Simulation summary

Calculations on Ta(NtBu)(NEt2)3 adsorbed on bare Ru(0001) (not dissociated, surface concentration 0.63E14 cm-2) with vdW-DF2 yield a shortest adsorbate–surface Ta–Ru distance of 2.61 Å.